Calculated properties

crystal & space group & theory & result \\
\hline
Ni2RhSb & P4/mmm & r²SCAN & Sb 5p PDOS per atom integrated over occupied states 3.3; centroid of the occupied Sb 5p PDOS (E$_F$ = 0) -5.37 eV \\
CsCu$_2$H$_3$ & No. 63 & r²SCAN shifted to the HSE06 gap & theoretical excess of the optical onset over the energy gap 0.01 eV; direct absorption edge (α = 10 μm⁻¹) 3.02 eV; direct optical absorption coefficient α at λ = 589 nm 0.00 per μm; ideal solar cell efficiency for a 0.5 μm thick absorber with direct absorption only 9.5 % \\